Formula, Case, Theory, Remark, Result
gaseous Hf(vinyl)Cl3, -, PBE0-D3(BJ), -, "dipole moment 1.64 D; HOMO eigenvalue -8.49 eV; calculated HOMO/LUMO gap, ΔEH-L 6.27 eV; zero-point vibrational correction 116.9 kJ mol⁻¹; entropy at 298 K and standard pressure 419 J/(mol K); harmonic ν̃ of the most intense IR band 402 1/cm"
single gas-phase pair of neutral Mn and In atoms, "lowest electronic state found, positive if the In end is positive", scalar-relativistic r2SCAN, -, dipole moment μ at an interatomic distance of 2.2 Å -1.29 D; dipole moment μ at an interatomic distance of 2.4 Å -1.23 D; dipole moment μ at an interatomic distance of 2.6 Å -1.26 D
gaseous SiI, name: iodosilylidyne radical, ωB97M-V without VV10//ωB97X-D3(BJ), -, dipole moment 0.77 D
gaseous SnI3, name: tin triiodide, ωB97M-V without VV10//ωB97X-D3(BJ), -, dipole moment 1.11 D
single gas-phase pair of neutral P and Bi atoms, "lowest electronic state found, positive if the Bi end is positive", scalar-relativistic r2SCAN, -, dipole moment μ at an interatomic distance of 2.2 Å 1.94 D
single gas-phase pair of neutral B and Sr atoms, "lowest electronic state found, positive if the Sr end is positive", scalar-relativistic r2SCAN, -, dipole moment μ at an interatomic distance of 1.5 Å 7.03 D; dipole moment μ at an interatomic distance of 1.6 Å 7.23 D; dipole moment μ at an interatomic distance of 1.8 Å 3.20 D; dipole moment μ at an interatomic distance of 2 Å 3.90 D; dipole moment μ at an interatomic distance of 2.2 Å 4.72 D
gaseous Ru(OSi(OH)3)(dmpd), "dmpd: 2,4-dimethylpentadienyl", ωB97X-D3(BJ), -, dipole moment 2.28 D
gaseous GeMe3(StBu), name: (tert-butanethiolato)trimethylgermane, ωB97M-V without VV10//ωB97X-D3(BJ), -, dipole moment 1.71 D
gaseous SnH2(OH)2, name: dihydridodihydroxotin, ωB97M-V without VV10//ωB97X-D3(BJ), -, dipole moment 0.63 D
gaseous Si(CH3)3(NHSi(CH3)3), -, ωB97X-D3(BJ), -, dipole moment 0.46 D
gaseous InMe(acac), name: (acetylacetonato)(methyl)indium, ωB97M-V without VV10//ωB97X-D3(BJ), -, dipole moment 2.12 D
an isolated pair of neutral C and Ti atoms, "lowest electronic state found, positive if the Ti end is positive", scalar-relativistic r2SCAN, -, dipole moment μ at an interatomic distance of 0.8 Å -2.43 D; dipole moment μ at an interatomic distance of 0.9 Å 1.70 D; dipole moment μ at an interatomic distance of 1 Å 0.88 D; dipole moment μ at an interatomic distance of 1.1 Å 2.81 D; dipole moment μ at an interatomic distance of 1.2 Å 4.27 D; dipole moment μ at an interatomic distance of 1.3 Å 5.07 D
gaseous ReI(CO)5, -, PBE0-D3(BJ), -, "dipole moment 2.66 D; HOMO eigenvalue -6.86 eV; calculated HOMO/LUMO gap, ΔEH-L 4.36 eV; zero-point vibrational correction 114.7 kJ mol⁻¹; entropy at 298 K and standard pressure 490 J/(mol K); harmonic ν̃ of the most intense IR band 2139 1/cm"
gaseous TeO2Cl, name: chlorodioxotellurium, ωB97M-V without VV10//ωB97X-D3(BJ), -, dipole moment 3.39 D
single gas-phase pair of neutral Si and Ag atoms, "lowest electronic state found, positive if the Ag end is positive", scalar-relativistic r2SCAN, -, dipole moment μ at an interatomic distance of 1.8 Å 1.06 D; dipole moment μ at an interatomic distance of 2 Å 1.32 D; dipole moment μ at an interatomic distance of 2.2 Å 1.38 D
gaseous IrCl(CO)4, -, ωB97X-D3(BJ), -, dipole moment 3.77 D
single gas-phase pair of neutral Br and Cd atoms, "lowest electronic state found, positive if the Cd end is positive", scalar-relativistic r2SCAN, -, dipole moment μ at an interatomic distance of 2.2 Å 1.91 D; dipole moment μ at an interatomic distance of 2.4 Å 2.79 D
gaseous SiH2(OMe2), name: (dimethyl ether)dihydridosilicon, ωB97M-V without VV10//ωB97X-D3(BJ), -, dipole moment 4.80 D
gaseous Nb(CH3)3Cl, -, ωB97X-D3(BJ), -, dipole moment 2.04 D
gaseous [W(OMe)5]2, -, PBE0-D3(BJ), a ground state's spin is unsure, "dipole moment 0.01 D; HOMO eigenvalue -4.75 eV; calculated HOMO/LUMO gap, ΔEH-L 3.36 eV; zero-point vibrational correction 1108.6 kJ mol⁻¹; entropy at 298 K and standard pressure 904 J/(mol K); harmonic ν̃ of the most intense IR band 1111 1/cm"
gaseous Ga(iPr-amd)3, "iPr-amd: N,N'-diisopropylacetamidinato", PBE0-D3(BJ), -, "dipole moment 0.15 D; HOMO eigenvalue -5.29 eV; calculated HOMO/LUMO gap, ΔEH-L 5.05 eV; zero-point vibrational correction 1931.1 kJ mol⁻¹; entropy at 298 K and standard pressure 959 J/(mol K); harmonic ν̃ of the most intense IR band 1608 1/cm"
gaseous Ru(EtCp)Me, name: (ethylcyclopentadienyl)(methyl)ruthenium, ωB97M-V without VV10//ωB97X-D3(BJ), -, dipole moment 1.38 D
gaseous V(NtBu)Et3, -, PBE0-D3(BJ), -, "dipole moment 0.25 D; HOMO eigenvalue -6.83 eV; calculated HOMO/LUMO gap, ΔEH-L 5.72 eV; zero-point vibrational correction 833.7 kJ mol⁻¹; entropy at 298 K and standard pressure 589 J/(mol K); harmonic ν̃ of the most intense IR band 1346 1/cm"
gaseous Ga(acac), acac: acetylacetonato, PBE0-D3(BJ), -, "dipole moment 3.03 D; HOMO eigenvalue -6.50 eV; calculated HOMO/LUMO gap, ΔEH-L 5.07 eV; zero-point vibrational correction 294.2 kJ mol⁻¹; entropy at 298 K and standard pressure 397 J/(mol K); harmonic ν̃ of the most intense IR band 1643 1/cm"